First-principles data

α-cristobalite SiO2(101) slab with 4.9 single Si–OH groups per square nanometer of surface, reaction O-SiH2(NHtBu)* + MeOH → O-SiH2(OMe)* + tBuNH2 (co-reactant's ligand exchange; following O-H* + SiH2(NHtBu)2 → O-SiH2(NHtBu)* + tBuNH2; the grafted Si is bonded to one O of the surface), simulation cell of area 1.63 nm²
functional: r2SCAN+rVV10
remark: this method missed its lab check on barriers; a higher saddle may lie on the way; the saddle covers only part of the step
energy barrier relative to the adsorbed reactants: 0.59 eV
transition-state energy relative to the separated reactants: -0.27 eV
overall E_a (max. rise from any state to a later state, incl. desorption): 0.72 eV